## ordered In0.5Ga0.5Sb(100) surface in #31, film thickness 4.4 Å
PBEsol results
CBM depth below vacuum: 3.77 eV

## Zr3Ru3VSi2 in P-62m
vdW-DF-C09 results
remark: doubtful: it includes the strain energy of another functional's geometry
formation enthalpy: -0.74 eV atom⁻¹

## InAl2AsBi2(010) surface in #8, film thickness 8.9 Å
PBE results
calculated band gap: 0.73 eV

## InGaAl4N6 in #8, V_Al× (site 2 of 4), 36-atom host supercell
PBEsol results
net spin magnetic moment per cell: 2.993 μB
largest on-site spin moment: 0.432 μB